First-principles data

(100) Bi₂O₂Se surface [C2/c, No. 15], 16.5 Å film / vdW-DF2 / electron affinity: 3.11 eV